DFT results

[rev-vdW-DF2] CH3Cl* decomposition to CH3* + Cl* on the Si termination of C49-TiSi2(021) in the a < c < b cell setting: r(C···Cl) of the scissile bond in the transition structure = 2.34 angstrom, magnitude of the TS imaginary frequency with the slab atoms held fixed = 330 cm⁻¹, Bader charge on the adsorbate in the transition state (net) = -0.46 e, E_ZPE(TS) − E_ZPE(IS) = -0.10 eV